Compound & Symmetry & Functional & Result \\
\hline
EuLiS2 & R-3m & r2SCAN & bulk modulus B 44 GPa \\
NaCuO2 (sodium cuprate(III)) & C2/m & r2SCAN & theoretical band gap 0.86 eV \\
Au4K5O8F & Pmmm & r2SCAN & volume per atom 15.7 Å³ per atom \\
EuSiN2 & P21/c & r2SCAN & calculated density 6.41 g/cm³; cohesive energy of the solid 5.49 eV/atom \\
CrAsO4 (chromium arsenate) & P2_1/c & r²SCAN+U & calculated density 5.54 g/cm³ \\
P5O10Cl3 & Cm & r²SCAN+D4 & calculated density 2.20 g/cm³; formation energy with respect to competing phases 64 meV per atom \\
Hg3Au2S4 & Ccce & r²SCAN+rVV10 & calculated density 8.27 g/cm³; cohesive energy of the solid 2.60 eV/atom \\
Ag2BaGeSe4 & I222 & r2SCAN & formation enthalpy -0.85 eV/atom \\